[LAK on r2SCAN geometries] amorphous oxide with a metal composition of In:Ga:Zn = 2:1:2, O atom (bonded to 1 In and 3 Zn; 3.33 Å from the defect) at an O vacancy (charge +2; the missing O was bonded to 2 In and 1 Ga; nearest metals Ga at 2.0 Å, In at 2.4 Å, In at 2.4 Å, Zn at 3.1 Å and Ga at 3.3 Å) (remark: such values missed their lab check; a learned potential made the glass): ¹⁷O quadrupolar coupling constant C_Q = -2.19 MHz
[HSE06 on r2SCAN geometries] amorphous oxide with a metal composition of In:Ga:Zn = 1:3:6, O atom (bonded to 2 Ga and 2 Zn at 1.86 to 2.16 Å), defect-free quenched configuration #5 (remark: such values missed their lab check; a learned potential made the glass): ¹⁷O quadrupolar coupling constant C_Q = 4.46 MHz
[HSE06 on r2SCAN geometries] amorphous oxide with a metal composition of In:Ga:Zn = 10:1:1, O atom (bonded to 2 In and 1 Ga; 3.55 Å from the defect) at an O vacancy holding one H (charge +1; as H on metal; the missing O was bonded to 1 In, 1 Ga and 1 Zn; nearest metals Ga at 1.8 Å, Zn at 2.0 Å, In at 2.2 Å, In at 3.3 Å and In at 3.7 Å) (remark: such values missed their lab check; a learned potential made the glass; the structure isn't a minimum in HSE06; the sign means little, as η is near 1): ¹⁷O quadrupolar coupling constant C_Q = 3.93 MHz
[HSE06 on r2SCAN geometries] InGaZnO4 (amorphous), O atom (bonded to 2 In and 1 Ga; 2.79 Å from the defect) at an O vacancy holding one H (charge -1; as H on metal; the missing O was bonded to 2 Ga and 1 Zn; nearest metals Ga at 1.5 Å, Ga at 1.5 Å, Zn at 2.0 Å, Zn at 3.8 Å and In at 3.8 Å) (remark: such values missed their lab check; a learned potential made the glass; metals trap two of the electrons, and in HSE06 such forms are almost never as stable as charge +1): ¹⁷O quadrupolar coupling constant C_Q = 4.75 MHz
[LAK on r2SCAN geometries] amorphous In-Ga-Zn oxide (In:Ga:Zn = 2:1:3), O atom (bonded to 1 Ga and 3 Zn; 3.88 Å from the defect) at interstitial H (charge -1; as a hydroxyl; nearest metals Zn at 2.4 Å, Zn at 2.5 Å, Ga at 2.5 Å, In at 2.8 Å and Ga at 3.0 Å) (remark: such values missed their lab check; a learned potential made the glass; metals trap two of the electrons, and in HSE06 such forms are almost never as stable as charge +1; includes a lasting rearrangement of the glass): ¹⁷O quadrupolar coupling constant C_Q = -1.92 MHz
[LAK on r2SCAN geometries] amorphous indium gallium oxide with an atomic In:Ga ratio of 1:5, O atom (bonded to 1 In and 2 Ga; to 1 In and 3 Ga without the defect; 3.28 Å from the defect) at interstitial H (charge +1; as a hydroxyl; nearest metals Ga at 2.4 Å, Ga at 2.6 Å, Ga at 2.9 Å, Ga at 2.9 Å and In at 3.1 Å) (remark: such values missed their lab check; a learned potential made the glass; includes a lasting rearrangement of the glass): ¹⁷O quadrupolar coupling constant C_Q = 3.53 MHz
[LAK on r2SCAN geometries] amorphous indium zinc oxide with an atomic In:Zn ratio of 2:1, O atom (bonded to 3 In and 1 Zn; 3.60 Å from the defect) at an O vacancy holding one H (charge +1; as H on metal; the missing O was bonded to 3 In; nearest metals In at 1.7 Å, In at 2.0 Å, In at 3.3 Å, Zn at 3.5 Å and In at 3.6 Å) (remark: such values missed their lab check; a learned potential made the glass; includes a lasting rearrangement of the glass): ¹⁷O quadrupolar coupling constant C_Q = -2.27 MHz
[LAK on r2SCAN geometries] amorphous indium gallium oxide with an atomic In:Ga ratio of 3:1, O atom (bonded to 2 In and 1 Ga; 1.64 Å from the defect) at interstitial H (charge -1; as a hydroxyl; nearest metals Ga at 2.3 Å, Ga at 2.4 Å, In at 2.8 Å, In at 3.0 Å and In at 3.1 Å) (remark: such values missed their lab check; a learned potential made the glass; it may ionize in a larger cell; metals trap two of the electrons, and in HSE06 such forms are almost never as stable as charge +1): ¹⁷O quadrupolar coupling constant C_Q = 3.29 MHz